Calculations on heazlewoodite (Ni₃S₂) with DFT-r2SCAN yield an electronic density of states near the Fermi level (within about 0.2 eV) of 0.421 states/eV per atom.
With rSCAN, we obtain for a neutral Ge-on-Si antisite (next to 4 C) in Si2CGe (R3m) (32-atom cell) an electronic density of states near the Fermi level (within about 0.4 eV) of 0.179 states/eV per atom.